Simulation summary

r²SCAN on r²SCAN+rVV10 geometries predicts that a C atom (in C8H21N2Si; bonded to N and 3 C; one of 2 alike) of reacted SiH2(NHtBu)2 (split into C8H21N2Si (on Mo) and H (on Mo)) on uncovered (110) face of molybdenum (coverage = 0.65/nm2) (remark: other products may be lower) has a Bader charge of C (ground state) of 0.38 e, a Bader charge of C (with the core hole, counting its charge) of -0.70 e, an adsorbate's gain of Bader electrons with the core hole (which overstates the charge transfer) of 0.54 and a range of the initial-state C 1s shifts over the like atoms (highest less lowest) of 0.05 eV. r²SCAN on r²SCAN+rVV10 geometries gives a C atom (in C4F5; bonded to F and C, and to O of the surface) of reacted hexafluorobutadiene (split into F (on Ga) and C4F5 (on Ga and O)) on β-Ga<sub>2</sub>O<sub>3</sub> (010) surface without adsorbates (coverage = 0.73/nm2) (remark: the surface is metastable, as it has a lower form; other products may be lower) a Bader charge of C (ground state) of 1.64 e. r²SCAN on r²SCAN+rVV10 geometries predicts that a C atom (bonded to 4 F) of intact adsorbed CF4 on fluorinated monoclinic HfO<sub>2</sub>(001) surface with 7.6 bridging F atoms per nm² (coverage = 0.95/nm2) (remark: one of several forms of this termination; the surface is metastable, as it has a lower form) has a Bader charge of C (ground state) of 2.62 e, a Bader charge of C (with the core hole, counting its charge) of 1.56 e and an adsorbate's gain of Bader electrons with the core hole (which overstates the charge transfer) of 0.06. r²SCAN on r²SCAN+rVV10 geometries predicts that a C atom (in a molecule with no bond to the surface; bonded to 3 H and Si; C-Si 1.87 Å) of intact adsorbed SiMe3(OEt) on 0.25 ML O(hcp)/Ru(0001)-(2×2) (coverage = 0.99/nm2) has a Bader charge of C (ground state) of -0.77 e, a Bader charge of C (with the core hole, counting its charge) of -1.46 e and an adsorbate's gain of Bader electrons with the core hole (which overstates the charge transfer) of 0.34. r²SCAN on r²SCAN+rVV10 geometries gives a C atom (bonded to 3 H and Si; one of 2 alike) of intact adsorbed SiMe2(NMe2)2 on OH-terminated anatase TiO<sub>2</sub>(001) (4.7 terminal OH nm⁻²) (coverage = 0.78/nm2) (remark: the real surface's full reconstruction is left out; at best metastable, as a reacted form is lower) a Bader charge of C (ground state) of -0.74 e, a Bader charge of C (with the core hole, counting its charge) of -1.44 e, an adsorbate's gain of Bader electrons with the core hole (which overstates the charge transfer) of 0.09 and a range of the initial-state C 1s shifts over the like atoms (highest less lowest) of 0.21 eV. r²SCAN on r²SCAN+rVV10 geometries predicts that a C atom (bonded to O and Co; one of 5 alike) of intact adsorbed dicobalt hexacarbonyl tert-butylacetylene on bare Ge(100), with buckled dimers (p(2×2)) (coverage 0.78 per nm²) (remark: partly dissociated, with a bond stretched by over 18%; less sure, as electrons probably drifted into a level that the hole pulls down) has a Bader charge of C (with the core hole, counting its charge) of 0.45 e and an adsorbate's gain of Bader electrons with the core hole (which overstates the charge transfer) of 0.36. r²SCAN on r²SCAN+rVV10 geometries gives a C atom (in C2H3Cl2HfO2; bonded to 3 H and C) of the adsorbed product of the step O-HfCl3* + AcOH → O-HfCl2(OAc)* + HCl (earlier: HfCl4 binds at O-H and loses Cl as HCl) on (101) face of alpha-cristobalite SiO<sub>2</sub> carrying 4.9 hydroxyls per square nanometre as single silanols (coverage = 0.61/nm2) (remark: the product may have lower forms) a Bader charge of C (ground state) of 0.03 e, a Bader charge of C (with the core hole, counting its charge) of -1.11 e and an adsorbate's gain of Bader electrons with the core hole (which overstates the charge transfer) of 0.08. r²SCAN on r²SCAN+rVV10 geometries gives a C atom (in CO; bonded to O, and to 3 Ir of the surface) of the adsorbed product of the step CCTBA → CO* + C11H10Co2O5* (CCTBA dissociates at its Co-C bond) on uncovered (111) face of iridium (coverage = 0.98/nm2) (remark: the product may have lower forms) a Bader charge of C (ground state) of 0.72 e, a Bader charge of C (with the core hole, counting its charge) of -0.01 e and an adsorbate's gain of Bader electrons with the core hole (which overstates the charge transfer) of 1.20. r²SCAN on r²SCAN+rVV10 geometries gives a C atom (bonded to 3 H and C; one of 2 alike) of intact adsorbed acetylacetone (enol) on (2×2) adatom and rest-atom reconstruction of bare Si(111) (coverage = 0.65/nm2) (remark: the real surface's full reconstruction is left out; at best metastable, as a reacted form is lower) a Bader charge of C (ground state) of 0.02 e, a Bader charge of C (with the core hole, counting its charge) of -1.11 e, an adsorbate's gain of Bader electrons with the core hole (which overstates the charge transfer) of 0.25 and a range of the initial-state C 1s shifts over the like atoms (highest less lowest) of 0.13 eV. r²SCAN on r²SCAN+rVV10 geometries predicts that a C atom (bonded to 3 H and N; C-N 1.45 Å; one of 4 alike) of intact adsorbed HfCp(NMe2)3 on hydroxyl-covered wurtzite-type ZnO(0001) bearing 5.6 bridge-bonded OH groups per square nanometer (coverage = 0.92/nm2) (remark: the slab has an unscreened polarization field; partly dissociated, with a bond stretched by over 18%; a bond of the surface opens) has a Bader charge of C (ground state) of 0.39 e, a Bader charge of C (with the core hole, counting its charge) of -0.75 e, an adsorbate's gain of Bader electrons with the core hole (which overstates the charge transfer) of 0.17 and a range of the initial-state C 1s shifts over the like atoms (highest less lowest) of 0.40 eV. r2SCAN meta-GGA predicts that an excess carbon atom in a-W<sub>36</sub>Si<sub>14</sub>N<sub>50</sub> (in one cell, at the highest saddle of the easiest endless path, with nearby atoms N 1.96, W 1.97, W 2.09, W 2.13 Å away) (remark: a learned potential made the glass) has a Bader charge of C of -1.06 e, a rough partial volume of C of 4.6 Å³ and a largest displacement of a host atom (one of N) of 0.86 Å. r²SCAN on r²SCAN+rVV10 geometries gives a C atom (bonded to 2 H and 2 C; one of 2 alike) of intact adsorbed BuSH on bare m-ZrO<sub>2</sub>(-111) surface (coverage = 0.75/nm2) (remark: at best metastable, as a reacted form is lower) a Bader charge of C (ground state) of 0.09 e, a Bader charge of C (with the core hole, counting its charge) of -1.06 e, an adsorbate's gain of Bader electrons with the core hole (which overstates the charge transfer) of 0.09 and a range of the initial-state C 1s shifts over the like atoms (highest less lowest) of 0.25 eV. r²SCAN on r²SCAN+rVV10 geometries predicts that a C atom (bonded to H and 2 C; one of 3 alike) of intact adsorbed pyridine on bare, unpassivated (110) InP (coverage = 0.68/nm2) has a Bader charge of C (ground state) of 0.14 e and a range of the initial-state C 1s shifts over the like atoms (highest less lowest) of 0.28 eV. r²SCAN on r²SCAN+rVV10 geometries predicts that a C atom (in C4H10Al; bonded to 2 H, C and Al; one of 2 alike) of the adsorbed product of the step AlEt3 → AlEt2* + Et* on bare, unpassivated (100) TiN (coverage = 0.86/nm2) (remark: the product may have lower forms) has a Bader charge of C (ground state) of -0.66 e, a Bader charge of C (with the core hole, counting its charge) of -1.31 e and an adsorbate's gain of Bader electrons with the core hole (which overstates the charge transfer) of 0.65. r²SCAN on r²SCAN+rVV10 geometries gives a C atom (in CH3; bonded to 3 H, and to 3 W of the surface; one of 3 alike) of the adsorbed product of the step AlMe* → Al* + Me* (earlier: AlMe3 monomer dissociates at its bond to Me, then the fragment gives Me to the face) on uncovered (110) face of tungsten (coverage = 0.88/nm2) (remark: the product may have lower forms) a Bader charge of C (ground state) of -0.63 e, a Bader charge of C (with the core hole, counting its charge) of -1.32 e, an adsorbate's gain of Bader electrons with the core hole (which overstates the charge transfer) of 0.64 and a range of the initial-state C 1s shifts over the like atoms (highest less lowest) of 0.10 eV. r²SCAN on r²SCAN+rVV10 geometries predicts that a C atom (bonded to H and 2 C, and to Al of the surface; one of 2 alike) of adsorbed RuCp2 (with a ligand detached from its metal) on bare AlN(10-10) (coverage 1.08 per nm²) (remark: partly dissociated, with a bond stretched by over 18%) has a Bader charge of C (ground state) of -0.32 e, a Bader charge of C (with the core hole, counting its charge) of -1.37 e and an adsorbate's gain of Bader electrons with the core hole (which overstates the charge transfer) of 0.20. r²SCAN on r²SCAN+rVV10 geometries gives a C atom (in CH3In; bonded to 3 H and In) of reacted InMe3 (split into CH3ClIn (with Cl from the slab, on Si) and C2H6 (with no bond to the surface)) on Si<sub>0.5</sub>Ge<sub>0.5</sub>(100)(2×1) surface with one chlorine atom bonded to each end of every dimer (coverage = 0.82/nm2) (remark: one random arrangement of the alloy; other products may be lower) a Bader charge of C (ground state) of -0.43 e, a Bader charge of C (with the core hole, counting its charge) of -1.19 e and an adsorbate's gain of Bader electrons with the core hole (which overstates the charge transfer) of 0.42. r²SCAN on r²SCAN+rVV10 geometries gives a C atom (in C11H19O2; bonded to H and 2 C) of reacted 2,2,6,6-tetramethyl-3,5-heptanedione (enol) (split into C11H19O2 (on Cu) and H (on O)) on bare, unpassivated (111) Cu<sub>2</sub>O (coverage = 0.81/nm2) (remark: another termination may be more stable; the surface is metastable, as it has a lower form; includes a rearrangement of the slab; other products may be lower; less sure, as electrons probably drifted into a level that the hole pulls down) a Bader charge of C (with the core hole, counting its charge) of -1.27 e and an adsorbate's gain of Bader electrons with the core hole (which overstates the charge transfer) of 0.26. r²SCAN on r²SCAN+rVV10 geometries predicts that a C atom (bonded to 2 H, N and C; C-N 1.52 Å, C-C 1.52 Å; one of 3 alike) of intact adsorbed SiH2(NEt2)2 on β-Si<sub>3</sub>N<sub>4</sub> (0001) surface without adsorbates (coverage = 0.67/nm2) (remark: the surface is metastable, as it has a lower form; partly dissociated, with a bond stretched by over 18%; at best metastable, as a reacted form is lower) has a Bader charge of C (ground state) of 0.25 e, a Bader charge of C (with the core hole, counting its charge) of -0.80 e, an adsorbate's gain of Bader electrons with the core hole (which overstates the charge transfer) of 0.15 and a range of the initial-state C 1s shifts over the like atoms (highest less lowest) of 0.21 eV. r2SCAN meta-GGA gives substitutional fluorine on the carbon site paired with a vacancy on the silicon sublattice in 4H-SiC (No. 186) (4H polytype, -3 charge state, Si site with 4 C neighbors at 1.88–1.89 Å and C site with 4 Si neighbors at 1.88–1.90 Å) a Bader charge of C (mean over 2 atoms 2.3 Å from the defect's centre) of -2.63 e, a Bader charge of Si (one atom 2.4 Å from the defect's centre) of 2.85 e, a Bader charge of Si (one atom 2.6 Å from the defect's centre) of 2.05 e, a Bader charge of Si (one atom 2.7 Å from the defect's centre) of 2.02 e, a Bader charge of C (one atom 2.7 Å from the defect's centre) of -2.64 e and a Bader charge of Si (one atom 2.8 Å from the defect's centre) of 2.76 e. r²SCAN on r²SCAN+rVV10 geometries gives a C atom (bonded to 3 H and N; one of 6 alike) of intact adsorbed HfCp(NMe2)3 on uncovered (111) face of palladium (coverage = 0.95/nm2) a Bader charge of C (ground state) of 0.31 e, a Bader charge of C (with the core hole, counting its charge) of -0.79 e and an adsorbate's gain of Bader electrons with the core hole (which overstates the charge transfer) of 0.59. r²SCAN on r²SCAN+rVV10 geometries predicts that a C atom (bonded to N and 3 C) of intact adsorbed tBuNHNH2 on uncovered (111) face of copper (coverage = 1.14/nm2) has a Bader charge of C (ground state) of 0.35 e. r²SCAN on r²SCAN+rVV10 geometries gives a C atom (bonded to O and Mo, and to La of the surface) of intact adsorbed Mo(CO)6 on clean (0001) surface of hexagonal La<sub>2</sub>O<sub>3</sub> (coverage = 0.83/nm2) (remark: a bond of the surface opens; a little less sure, as it converged slowly) a Bader charge of C (with the core hole, counting its charge) of 0.14 e and an adsorbate's gain of Bader electrons with the core hole (which overstates the charge transfer) of 0.17. r²SCAN on r²SCAN+rVV10 geometries predicts that a surface C atom (bonded to 3 C, and to C of the adsorbate; 0.2 Å above the adsorbate-free surface's top heavy atom) beside reacted SiMe3(NMe2) (split into C4H12NSi (on C) and CH3 (on C)) on bare diamond(100), with symmetric dimers (2×1) (coverage 0.99 per nm²) (remark: other products may be lower) has a Bader charge of C (ground state) of 0.05 e and a Bader charge of C (with the core hole, counting its charge) of -0.89 e. r²SCAN on r²SCAN+rVV10 geometries predicts that a C atom (in C5HF6O2; bonded to 3 F and C; one of 2 alike) of reacted hexafluoroacetylacetone (enol) (split into C5HF6O2 (on Y) and H (on O)) on uncovered (111) face of Y<sub>2</sub>O<sub>3</sub> in its bixbyite form (coverage = 0.52/nm2) (remark: other products may be lower) has a Bader charge of C (ground state) of 1.81 e.